{"formula": "m-hafnium oxide", "case": "Hf-site Os, charge 0, spin 1, about C1 symmetry, nucleus: O with 1 Os at 2.09 Å and 3 Hf at 2.16 to 2.29 Å, 2.09 Å from the atom with the most spin", "xc": "r2SCAN on HSE06 geometries", "remark": "in a test radical the isotropic part was over 25% off the all-electron value", "isotropic ¹⁷O hyperfine coupling a [MHz]": -9.27, "axial ¹⁷O hyperfine coupling b (A∥ = a + 2b) [MHz]": 2.82}